DFT results

| Crystal | Space group | System | Method | Remark | Result |
|---|---|---|---|---|---|
| non-crystalline InGaZnO4 | - | Ga atom (bonded to 4 O; 2.99 Å from the defect) at interstitial H (charge +1; as a hydroxyl; nearest metals In at 2.6 Å, In at 2.7 Å, Ga at 3.0 Å, Ga at 3.0 Å and Zn at 3.4 Å) | HSE06 on r2SCAN geometries | such values missed their lab check; a learned potential made the glass | quadrupole interaction constant C_Q of the ⁷¹Ga nucleus -21.1 MHz |
| wurtzite CoO(0001) with 5.7 bridging OH per nm² (a model of cobalt's native oxide) | - | reaction SiMe3(NMe2) → SiMe3* + NMe2* (SiMe3(NMe2) = (dimethylamino)trimethylsilane), 1.40 nm² cell, gas at 10 Pa | transition-state theory on rev-vdW-DF2//r2SCAN+rVV10 | this method missed its lab check on sticking probabilities; a higher saddle may lie on the way; no saddle was found; the product can fall back, so it assumes a further step that takes 1 s; this method nearly closes the oxide's gap; with estimated vibrations | log10(net TOF / s⁻¹) at 150 °C, without competing reactions -3.8; log10(net TOF / s⁻¹) at 250 °C, without competing reactions -5.8; log10(net TOF / s⁻¹) at 350 °C, without competing reactions -7.2; log10(net TOF / s⁻¹) at 450 °C, without competing reactions -8.1 |
| cubic Si | No. 227 | Si-site Sb impurity at the 30-degree Shockley partial dislocation, Burgers vector 1/6⟨112⟩, line along ⟨110⟩, glide plane (111), core structure: glide set, with its core atoms paired along the line, one defect per 15.4 Å of line | DFT (r2SCAN) | - | d_NN(Sb), bulk, q = +1 2.56 Å; Löwdin partial charge of Sb in the bulk for the +1 charge state 0.34 e |
| gaseous RhCp(PF3) | - | name: (cyclopentadienyl)(trifluorophosphine)rhodium | binary-encounter-Bethe (BEB) theory on Hartree-Fock orbitals with an ωB97M-V threshold | not checked against measurements; Hartree-Fock's electronic state may differ from DFT's; a ground state's spin is unsure | total EI cross section (8 eV) 0.213 Å²; total EI cross section (10 eV) 0.773 Å²; total EI cross section (12 eV) 1.64 Å²; total EI cross section (15 eV) 3.36 Å²; total EI cross section (20 eV) 6.87 Å²; total EI cross section (30 eV) 13.1 Å² |
| substitutional Co on the Rh site at the Σ3 (111)[1-10] symmetric tilt grain boundary of CsCl-type RhAl | - | one solute atom per 0.61 nm² | DFT-PBEsol | not checked against measurements; the fracture surfaces are metastable | Rice-Wang change in work of separation per solute atom, solute at its most stable site on either fracture surface (negative if embrittling) 0.05 eV |
| HfO2/SiO2/strained-Si0.75Ge0.25(001) stack (Si in-plane lattice parameter) | - | O atom (bonded to 1 Si at 1.64 Å and 1 Hf at 1.96 Å with an angle of 128°; 2.0 Å into the amorphous SiO2 from the SiO2/HfO2 interface nearest the channel's upper face) in a stack | PBEsol ΔSCF on HSE06 geometries | atoms' shifts narrowly missed their lab check; one small model of the interface; the alloy is an ordered stand-in; a final state kept from drawing electrons into an empty level | O 1s photoelectron peak shift in binding energy, zeroed at the mean line within the amorphous SiO2 film on the channel's upper side -0.65 eV; O 1s initial-state shift with respect to the average binding energy in the interior of the amorphous SiO2 on top of the channel -0.14 eV; O 1s BE shift due to final-state effects, relative to the average line inside the amorphous SiO2 layer on the upper side of the channel -0.51 eV |
| orthorhombic Si2Ti | No. 70 | 0.2 at.% excess Ti, with a the shortest axis and c the longest | RPBE + transition-state theory with r2SCAN vibrations | the same calculation in r2SCAN missed its lab check on diffusion in compounds; leaves out a mechanism that could be faster; a lower path may exist | Arrhenius activation energy of the b-axis mass-transport diffusion coefficient of complete formula units (not a tracer coefficient) at 300 °C 3.24 eV; log10[D_f.u. (cm² s⁻¹)] for net mass transport, not tracer diffusion, at 100 °C, ∥ b -44.3; log10[D_f.u. (cm² s⁻¹)] for net mass transport, not tracer diffusion, at 300 °C, ∥ b -29.1; log10[D_f.u. (cm² s⁻¹)] for net mass transport, not tracer diffusion, at 400 °C, ∥ b -24.9 |
| amorphous mixed oxide of indium, gallium and zinc in the atomic proportions 2:1:3 | - | In atom (neighbours O at 2.10, 2.12, 2.16, 2.26 and 2.31 Å; nearest metal Ga at 3.10 Å; 2.56 Å from the defect) at interstitial H (charge +1; as a hydroxyl; nearest metals Ga at 2.4 Å, In at 2.6 Å, In at 2.7 Å, In at 2.8 Å and In at 3.1 Å) | HSE06 ΔSCF on r2SCAN geometries | not checked against measurements; a learned potential made the glass; without the cell's charged background, about 0.2 eV higher per unit of positive charge | indium 3d core-level binding energy minus its mean value in the film without defects 0.61 eV |
| polar Pca2₁ phase of Hf0.5Zr0.5O2 with 6.25 cat.% Al and compensating vacancies on 1.56% of O sites | - | (001) film at -1% biaxial strain, one quasi-random Hf15Zr15Al2O63 cell, single domain, axis 1 the long one and 3 along the polarization as counted from fluorite | DFT-PBEsol | not checked against measurements | piezoelectric constant e33 -0.89 C m⁻²; piezoelectric constant e31 -1.01 C m⁻²; piezoelectric constant e32 -1.46 C m⁻²; piezoelectric constant e15 -0.15 C m⁻²; piezoelectric constant e24 1.00 C m⁻² |
| surface reaction between WBr5* and AlH3* giving AlH3Br* and WBr4* on tungsten (110) | - | - | r2SCAN+rVV10//rev-vdW-DF2 | this method puts whole depositions too far uphill | reaction energy with each species adsorbed separately -0.98 eV |
| NEt3 adsorbed on Si0.5Ge0.5(100)-(2×1), with one H on each dimer atom | - | coverage 0.82 per nm², intact | rev-vdW-DF2//r2SCAN+rVV10 | not checked against measurements; one random arrangement of the alloy | adsorption energy (negative if bound) -0.41 eV |
| a-HfO2 (6.7 OH/nm²) | - | tetrakis(ethylmethylamido)hafnium adsorbed, 1.19 nm² cell | rev-vdW-DF2//r2SCAN+rVV10 | not checked against measurements; a lower, reacted state exists; crowded by its periodic images; includes a rearrangement of the surface; one patch of a glass that a learned potential made | adsorption energy for molecular (undissociated) adsorption, negative if favorable -1.80 eV |
| amorphous mixed oxide of indium, gallium and zinc in the atomic proportions 1:3:2 | - | Zn atom (bonded to 4 O and 1 H; to 4 O without the defect; 1.91 Å from the defect) at interstitial H (charge -1; as H on metal; nearest metals In at 1.7 Å, Zn at 1.9 Å, Ga at 2.3 Å, Ga at 2.9 Å and In at 3.3 Å) | DFT (r2SCAN) | not checked against measurements; a learned potential made the glass; usually not the lowest form at this charge; without the cell's charged background, about 0.2 eV higher per unit of positive charge; with the core hole its sign may differ | initial-state zinc 1s core-electron binding energy minus its mean value in the film without defects 0.21 eV; Zn 1s binding energy shift in the initial-state approximation, relative to the same atom without the defect 0.18 eV |
| tetragonal Au2Ga2Sr | No. 129 | r2SCAN structure | PBEsol + Boltzmann transport with a constant mean free path | not checked against measurements | Δρ_⊥/ρ_0 (orbital, averaged over three axes, Bλ = 100 T·nm) 2.9 %; Δρ_⊥/ρ_0 (orbital, averaged over three axes, Bλ = 1000 T·nm) 83 %; ordinary (orbital) longitudinal magnetoresistance averaged over three axes at a field–mean-free-path product of 100 T nm 1.1 %; ordinary (orbital) longitudinal magnetoresistance averaged over three axes at a field–mean-free-path product of 1000 T nm 16 % |
| substitutional nitrogen impurity (N_O) in an amorphous oxide of In and Ga in the atomic ratio 3:1 | - | mean over sites | HISS | a learned potential made the glass; not checked against measurements, and a related check on crystals missed | reaction energy ΔE for V_O (charge +2) + ½N2 → filled site (charge -1) with E_F at the conduction band minimum (negative if favourable) -0.04 eV |
| gas-phase reaction Hf(nBu)(NMe2)3 → HfH(NMe2)3 + C4H8 | - | C4H8: 1-butene | PBE0-D3(BJ) | not checked against measurements | ΔrH(298 K) 121.2 kJ/mol; entropy of reaction at 298 K and 1 bar 170 J/(mol K) |
| β-Si3N4(0001) with 6.0 OH and 6.0 NH per nm², carrying the product of O-H* + MoO2(acac)2 → O-MoO2(acac)* + Hacac | - | reaction MoO2(acac)* + H2 → MoHO(OH)(acac)*, 1.50 nm² cell | ωB97M-V//r2SCAN+rVV10 | not checked against measurements; the slab has a lower form | activation barrier from the adsorbed state 1.63 eV; E_TS − E(separated reactants) 1.59 eV; energy change of reaction from isolated reactants to adsorbed products 0.24 eV |
| O vacancy holding two H in amorphous In-Ga oxide (In:Ga = 1:2) | - | Fermi level at the conduction band minimum, against ½O2 and ½H2 | DD-PBE0 | a learned potential made the glass; not checked against measurements | SD of E_form over sites (charge state +2) 0.35 eV; SD of E_form over sites (charge state 0) 0.40 eV |
| ionization equilibrium [Ni(H3SiO4)(H2O)5]⁺ ⇌ H⁺ + [Ni(H3SiO4)(OH)(H2O)4] in aqueous media | - | ligand, in any protonation state: silicate | r2SCAN-D4/SMD//B3LYP-D4 with 12 explicit outer waters | the same calculation in ωB97M-V/SMD missed its lab check; the method's mean absolute error on like measurements is 2.6 log units | pKa (25 °C) 6.6 |
| reaction of aqueous H3PO4 with Si(SiH3)3-H (a cluster model of silicon) that breaks the Si-H bond | - | 3 further explicit waters, etchant at 1 mol/L, direct path with no adduct | PBE0-D3(BJ)/SMD//B3LYP-D4 | this method missed its lab check | Gibbs free energy of association of the separated reactants into the reactant complex at 25 °C 25.3 kJ/mol; ΔG‡ vs. separated reactants (Si–O formation, Si–H cleavage, 2 H transfers, 25 °C) 111.5 kJ/mol; Gibbs free energy of the product complex relative to the separated reactants at 25 °C -15.9 kJ/mol |
| hexafluoroacetylacetone (enol) adsorbed on bare InP(110) | - | coverage 0.68 per nm², intact | r2SCAN+rVV10 | - | q_ads (Bader, net) -0.98 e; E_vac(after adsorption) − E_vac(before adsorption) 0.40 eV |
| cubic Ta | No. 229 | vacancy-mediated jump of one Ge solute atom into an adjacent vacant Ta site, 2.86 Å jump with fractional vector 0.5, 0.5, 0.5 | LAK + a wind-force scattering model | the same calculation in r2SCAN missed its lab check; its sign is often wrong in transition metals | electromigration wind-force coefficient K, Z*_wind × ρ, with j parallel to the jump vector (negative = force in the direction of electron flow) 91 μΩ·cm |
| otherwise bare Si(001)-2×1 surface with a full top layer of Sb atoms | - | reaction S (adatom) + Sb (top layer) → S (top layer) + Sb (adatom) (incorporation of an adatom), 2.36 nm² cell | rev-vdW-DF2//r2SCAN+rVV10 | not checked against measurements | E_inc (negative = favorable) 0.12 eV |
| Ru(0001) (clean) | - | band of the antisymmetric C-H stretch of CH3 bonded to three Ru (one mode per cell) at the reacting site before the step Me* + H* → CH4 (earlier: CH4 dissociates at a bond to H), 1.0 nm² cell | rev-vdW-DF2 | - | average bond length for the stretching mode 1.130 Å |
| gaseous TaF5(py) | - | name: pentafluoro(pyridine)tantalum | ωB97M-V//ωB97X-D3(BJ) | - | carbon 2p content of the orbital containing the added electron in the relaxed negative ion 68 %; nitrogen 2p content of the orbital containing the added electron in the relaxed negative ion 17 %; tantalum 5d content of the orbital containing the added electron in the relaxed negative ion 9 %; r.m.s. radius of the attached electron's orbital in the geometry-optimised anion 2.2 Å |
| BaCu2P4 | Fddd | r2SCAN structure, axes a < b < c | LAK | - | ρλ along the a axis at constant λ 159 ×10⁻¹⁶ Ω m²; b-axis ρ₀λ figure of merit in the constant-mean-free-path approximation 138 ×10⁻¹⁶ Ω m²; c-axis ρ₀λ figure of merit in the constant-mean-free-path approximation 145 ×10⁻¹⁶ Ω m²; resistivity-mean free path product ρλ in the constant-λ approximation (from the orientationally averaged conductivity) 147 ×10⁻¹⁶ Ω m² |
| Hf in place of one Al atom 4.0 Å below the Al-terminated Al3Ti(110) surface | - | - | rev-vdW-DF2 | this method missed its lab check on pure metals | Hf_Al defect formation energy with chemical potentials from solid Hf and solid Al 0.48 eV |
| bare (100)-oriented TiN relative to amorphous Si3N4 with surface group densities of 4.3 nm⁻² for NH2 and 4.3 nm⁻² for NH | - | initial uptake of tricarbonyl(trimethylenemethane)ruthenium after the inhibitor aniline (100 Pa; a layer with a one-molecule gap in each cell wherever it stays), precursor at 10 Pa | transition-state theory on r2SCAN+rVV10 (no better than guessing on published processes) | this method missed its lab check on sticking probabilities; first steps on ideal surfaces, not a film's selectivity; one patch of a glass that a learned potential made; the limits are for a further step that takes 1 s or no time; the slab has a lower form; this approach missed its lab check on selectivity; uptake on TiN(100) is rough | lower limit of lg(r_TiN(100)/r_Si3N4) at 150 °C -9.2; lower limit of lg(r_TiN(100)/r_Si3N4) at 250 °C -9.9; lower limit of lg(r_TiN(100)/r_Si3N4) at 350 °C -10.4; log10(r_TiN(100)/r_Si3N4) upper bound (150 °C) 4.9; log10(r_TiN(100)/r_Si3N4) upper bound (250 °C) 5.3; log10(r_TiN(100)/r_Si3N4) upper bound (350 °C) 4.1 |
| alpha-quartz SiO2 | P3221 | C on Si's site next to Ga on Si's site, charge 0, spin 1/2, about C1 symmetry, nucleus: Ga with 4 O at 1.77 to 1.95 Å, part of the defect, 3.55 Å from the atom with the most spin | hybrid DFT (HSE06) | the isotropic part lacks core polarization | Fermi contact term for ⁶⁹Ga 0.10 MHz; axial hyperfine coupling constant b of ⁶⁹Ga (with A∥ = a + 2b) 0.39 MHz |
| gaseous ZnEt2(SMe2) | - | name: (dimethyl sulfide)diethylzinc | ωB97M-V without VV10//ωB97X-D3(BJ) | not checked against measurements | mean static electronic polarisability 18.7 Å^3 |
| amorphous mixed oxide of indium, gallium and zinc in the atomic proportions 2:3:1 | - | O vacancy (charge +1; the missing O was bonded to 2 Ga and 1 Zn; nearest metals Ga at 1.8 Å, Zn at 2.0 Å, In at 2.5 Å, Ga at 3.0 Å and Zn at 3.2 Å) | HSE06 on r2SCAN geometries | not checked against measurements; a learned potential made the glass; it may ionize in a larger cell; this form is never the stable one in HSE06 | root-mean-square width of the entire electron spin resonance spectrum arising from indium, gallium and hydrogen hyperfine interactions 91.0 mT; second-moment width √M_2 of the full In, Ga and H ESR hyperfine envelope omitting the nucleus with the largest share of M_2 29.0 mT; PR_spin (fraction of cell, ≈170 atoms) 0.033 |
| amorphous mixed oxide of indium, gallium and zinc in the atomic proportions 1:1:2 | - | Zn atom (bonded to 5 O; to 4 O without the defect; 2.97 Å from the defect) at an O vacancy (charge +2; the missing O was bonded to 1 In, 1 Ga and 2 Zn; nearest metals Zn at 1.8 Å, In at 2.3 Å, Zn at 2.5 Å, Zn at 3.0 Å and Ga at 3.1 Å) | LAK on r2SCAN geometries | such values missed their lab check; a learned potential made the glass; includes a lasting rearrangement of the glass | QCC C_Q for Zn-67 26.2 MHz |